First-principles data

According to HSE, rhombohedral CsSbBr<sub>6</sub> (R-3, rhombohedral) has a volume of 39.4 Å³ per atom.
At the SevenNet-l3i5 (machine-learned potential) level, orthorhombic NbRuIrCo (Pmmm, orthorhombic) shows a bulk modulus of 263 GPa.
At the r²SCAN level, orthorhombic TiMnMo (Imma, orthorhombic) (remark: doubtful) shows a formation energy of -0.04 eV/atom.
At the HSE level, tetragonal CsAgPo (P4/nmm, tetragonal) (+3% equibiaxial strain in (001), other strain components zero) (remark: without LO-TO splitting) shows an ω<sub>max</sub>(Γ) of 80 cm⁻¹.
According to PET-OMat-S (machine-learned potential), orthorhombic LaPd<sub>4</sub>Zn (Cmmm, orthorhombic) (biaxial ε<sub>∥</sub> = -3%, (100) plane) has an E<sub>strain</sub> of 21.27 meV/atom and a ⟨σ<sub>∥</sub>⟩ (tension positive) of -6.255 GPa.
At the vdW-DF3-opt2 level, K2Cd2F4BrCl (I4mm) shows a volume of 22.0 Å³ per atom.
According to PET-OMat-S (machine-learned potential), tetragonal MgGa<sub>2</sub>Se<sub>4</sub> (P-42m, tetragonal) has a volume of 26.2 Å³ per atom.
At the DFT-LDA level, orthorhombic NaAg<sub>2</sub>Cl<sub>3</sub> (Immm, orthorhombic) shows a volume of 20.9 Å³ per atom.
According to r²SCAN, triclinic Sn<sub>2</sub>PtSe<sub>3</sub>S<sub>3</sub> (P1, triclinic) (remark: doubtful: it includes the strain energy of another functional's geometry) has a mixing enthalpy with respect to P-31m Sn<sub>2</sub>PtSe<sub>6</sub> and P-31m Sn<sub>2</sub>PtS<sub>6</sub> of 3.345 meV/atom.
According to r²SCAN, SrPdCuGe2 (I-4m2, #119) (P = 4 GPa) has an a of 4.273 Å, a c lattice constant of 10.08 Å, a density ρ of 7.269 g/cm³, a mean nearest-neighbour distance of 2.636 Å, a shortest center-to-vertex distance in the Cu coordination polyhedron of 2.476 Å and a longest Cu bond length in the first coordination shell of 2.476 Å.
At the GGA-PBEsol level, Fe5Ru (Cmmm) shows a formation energy of 0.08 eV/atom.
At the HSE12s level, rhombohedral Zr<sub>2</sub>VAl<sub>3</sub> (R-3m, rhombohedral) (+1.2% uniaxial deformation along [0001]) shows a volume of 18.1 Å³ per atom.
At the r²SCAN level, MnAu5 (P-62m) (at 3 GPa) shows an a of 4.967 Å, a c lattice constant of 4.744 Å, a density ρ of 17.03 g/cm³, a mean nearest-neighbour distance of 2.840 Å, a shortest center-to-vertex distance in the Mn coordination polyhedron of 2.868 Å and a longest Mn bond length in the first coordination shell of 2.874 Å.
At the GGA-PBEsol level, tetragonal Ba<sub>2</sub>AuAlO<sub>4</sub> (P4/mmm, tetragonal) shows a Debye temperature from elastic constants of 324.3 K.
According to GGA-PBEsol, orthorhombic BaAg<sub>2</sub>SnS<sub>4</sub> (I222, orthorhombic) (-3.6% axial strain along [010] at fixed cross-section) (remark: without LO-TO splitting) has an ω<sub>max</sub>(Γ) of 352 cm⁻¹.
According to PBEsol+DMFT, cubic YNi (Pm-3m, cubic) (with the lattice vectors of YPt) has a largest screened d-shell local moment in the paramagnetic phase of 0.094 μ_B, an instantaneous d-shell moment (maximum over sites) of 1.014 μ_B and a quasi-particle mass in units of the bare band mass of 1.254.